First-principles data

Task: estimate the HSE06 result for a hydrogen–nitrogen defect pair (Hᵢ–N_O) in baddeleyite-type HfO₂ (charge -1, spin 1/2, on the O site with 3 Hf at a mean 2.08 Å, about C1 symmetry, nucleus: Hf with 7 O at 2.02 to 2.26 Å, 3.31 Å from the atom with the most spin) (remark: hardly checked against measurements for such a metal; this charge is never the stable one; the orbital term is left out, and may be large; the isotropic part lacks core polarization).
Answer: ¹⁷⁷Hf principal hyperfine coupling constant (smallest in magnitude) -3.20 MHz, ¹⁷⁷Hf A-tensor eigenvalue of intermediate magnitude -8.66 MHz and ¹⁷⁷Hf A-tensor eigenvalue of largest magnitude -10.2 MHz